Simulation summary

## pristine monoclinic HfO2(001), surface Hf atom (bonded to 5 O and H, and to Si of the adsorbate; 0.9 Å below the adsorbate-free surface's top heavy atom) beside intact adsorbed SiHMe3, adsorbate coverage of 0.95 per nm²
PBEsol ΔSCF on r2SCAN+rVV10 geometries results
remark: its lab check passed, but had no case like this; the surface is metastable, as it has a lower form; its calibration, in a metal, may not carry over; at best metastable, as a reacted form is lower; less sure for a transition metal in a compound
Hf 4f7/2 core-level binding energy (CLBE, from the surface's pre-adsorption vacuum level, aligned to one measured peak): 21.76 eV

## NH2- and NH-covered beta-phase Si3N4(0001) (6.0 and 6.0 per nm², respectively), Hf atom (in a molecule with no bond to the surface; bonded to 2 Cl and 10 C) of intact adsorbed HfCp2Cl2, adsorbate coverage of 0.67 per nm²
r2SCAN ΔSCF on r2SCAN+rVV10 geometries results
remark: its lab check passed, but had no case like this; its calibration, in a metal, may not carry over; less sure for a transition metal in a compound
Hf 4f7/2 core-level binding energy (CLBE, from the surface's pre-adsorption vacuum level, aligned to one measured peak): 21.07 eV

## a-SiO2 (4.1 Si-CH3/nm²), Hf atom (in C12H28HfO4; bonded to 4 O, and to O of the surface) of reacted Hf(OiPr)4 (split into C9H21HfO3 (on O) and C3H7O (on Si)), adsorbate coverage of 0.34 per nm²
PBEsol ΔSCF on r2SCAN+rVV10 geometries results
remark: its lab check passed, but had no case like this; one small patch, and a learned potential made the glass; its calibration, in a metal, may not carry over; other products may be lower; less sure for a transition metal in a compound
Hf 4f7/2 core-level binding energy (CLBE, from the surface's pre-adsorption vacuum level, aligned to one measured peak): 20.89 eV

## bare (010) face of beta-Ga2O3, Hf atom (in C6H18HfN3; bonded to 3 N, and to 2 O of the surface) of the adsorbed product of the step Hf(NMe2)4 → Hf(NMe2)3* + NMe2*, adsorbate coverage of 0.73 per nm²
r2SCAN ΔSCF on r2SCAN+rVV10 geometries results
remark: its lab check passed, but had no case like this; the surface is metastable, as it has a lower form; its calibration, in a metal, may not carry over; the product may have lower forms; less sure for a transition metal in a compound
Hf 4f7/2 core-level binding energy (CLBE, from the surface's pre-adsorption vacuum level, aligned to one measured peak): 21.93 eV

## hydroxylated anatase TiO2(001) surface (4.7 terminal OH/nm²), Hf atom (bonded to 4 F, and to 3 O of the surface) of intact adsorbed HfF4, adsorbate coverage of 0.78 per nm²
r2SCAN ΔSCF on r2SCAN+rVV10 geometries results
remark: its lab check passed, but had no case like this; the real surface's full reconstruction is left out; its calibration, in a metal, may not carry over; less sure for a transition metal in a compound
Hf 4f7/2 core-level binding energy (CLBE, from the surface's pre-adsorption vacuum level, aligned to one measured peak): 22.82 eV

## F/Si(100)-(2×1) (1 ML, one F per dimer atom), Hf atom (in C9H17HfN2; bonded to 2 N and 5 C, and to F of the surface) of reacted HfCp(NMe2)3 (split into C9H17FHfN2 (with F from the slab, with no bond to the surface) and C2H6N (on Si)), adsorbate coverage of 0.85 per nm²
HSE06 ΔSCF on r2SCAN+rVV10 geometries results
remark: its lab check passed, but had no case like this; its calibration, in a metal, may not carry over; other products may be lower; less sure for a transition metal in a compound
Hf 4f7/2 core-level binding energy (CLBE, from the surface's pre-adsorption vacuum level, aligned to one measured peak): 21.45 eV

## Ru(0001) (clean surface), Hf atom (bonded to 4 O, and to Ru of the surface) of intact adsorbed Hf(OtBu)4, adsorbate coverage of 0.63 per nm²
RPBE ΔSCF on r2SCAN+rVV10 geometries results
remark: its lab check passed, but had no case like this; its calibration, in a metal, may not carry over; less sure for a transition metal in a compound
Hf 4f7/2 BE (vs. E_F, one-point calibration to experiment): 15.23 eV